Pb2SnGeP4 (I-4) was studied in optB88-vdW (remark: doubtful: the cell is unstable against strain in DFT), where its second-order elastic constant C11 equals 95.46 GPa, its second-order elastic constant C12 equals 45.74 GPa, its second-order elastic constant C13 equals 33.75 GPa, its second-order elastic constant C33 equals 29.75 GPa and its second-order elastic constant C44 equals 18.05 GPa.

Within MACE-MPA-0 (machine-learned potential), tetragonal Ba3PtO4 (I4/mmm, #139) is found to have a second-order elastic constant C11 of 169.0 GPa, a second-order elastic constant C12 of 92.81 GPa, a second-order elastic constant C13 of 24.69 GPa, a second-order elastic constant C33 of 91.19 GPa and a second-order elastic constant C44 of 0.14 GPa.

Within MACE-MPA-0 (machine-learned potential), CaCd2ZnSe4 (R3m) (remark: doubtful: the cell is unstable against strain in DFT) is found to have a second-order elastic constant C11 of 50.69 GPa, a second-order elastic constant C12 of 35.39 GPa, a second-order elastic constant C13 of 28.04 GPa, a second-order elastic constant C33 of 67.81 GPa and a second-order elastic constant C44 of -9.56 GPa.

cubic ScZrGe4 (F-43m, #216) was studied in HSE06 (remark: doubtful: the cell is unstable against strain in DFT), where its second-order elastic constant C11 equals 13.71 GPa, its second-order elastic constant C12 equals 118.9 GPa and its second-order elastic constant C44 equals -16.30 GPa.

W2Pt (I4/mcm) was studied in MACE-MPA-0 (machine-learned potential), where its second-order elastic constant C11 equals 297.3 GPa, its second-order elastic constant C12 equals 338.5 GPa, its second-order elastic constant C13 equals 170.6 GPa, its second-order elastic constant C33 equals 473.0 GPa and its second-order elastic constant C44 equals 63.24 GPa.

Within HSE06, cubic CoFe7 (Fm-3m, #225) (remark: doubtful) is found to have a second-order elastic constant C11 of -102.7 GPa, a second-order elastic constant C12 of 292.7 GPa and a second-order elastic constant C44 of -296.7 GPa.

rhombohedral LuAuSSe (R-3m, #166) was studied in PET-OMAD-S (machine-learned potential), where its second-order elastic constant C11 equals 85.82 GPa, its second-order elastic constant C12 equals 87.61 GPa, its second-order elastic constant C13 equals 49.31 GPa, its second-order elastic constant C33 equals 86.42 GPa and its second-order elastic constant C44 equals 25.12 GPa.

tetragonal ScMnPt2 (I4/mmm, #139) was studied in SevenNet-l3i5 (machine-learned potential), where its second-order elastic constant C11 equals 169.1 GPa, its second-order elastic constant C12 equals 83.77 GPa, its second-order elastic constant C13 equals 130.1 GPa, its second-order elastic constant C33 equals 217.3 GPa and its second-order elastic constant C44 equals 60.35 GPa.